At the r2SCAN molecular dynamics level, the recoil ejection of AlBr from the surface of initially bare Al(110), then modified (added Br: 4.4 per nm²) (kick along the outward normal to the group AlBr as a whole with ligands that it shared with its neighbours, which has 7 Al-Al and 1 Br-Al bonds to the surface and whose Al lies 2.40 Å below the highest atom, 0.90 nm² cell at 0 K, one trajectory after a recoil of 2.917 eV) shows a maximum slab-atom displacement d<sub>max</sub> as the AlBr clears the surface of 0.20 angstrom.